Computed values

Nb4Ga3 in P6/mmm was studied in r2SCAN meta-GGA, where its cell parameter a equals 5.138 Å, its unit cell dimension c equals 5.019 Å, its calculated density equals 8.404 g/cm^3, its mean distance to the closest neighbouring atom equals 2.614 Å, its smallest first-neighbour distance of gallium equals 2.569 Å and its longest Ga bond length in the first coordination shell equals 2.915 Å.
HfSiO4 (hafnium orthosilicate) in F-43m (+1.2% uniaxial deformation along [110]) was studied in AM05, where its elastic strain energy equals 0.668 meV/atom and its uniaxial stress (+ tensile, − compressive) equals 0.775 GPa.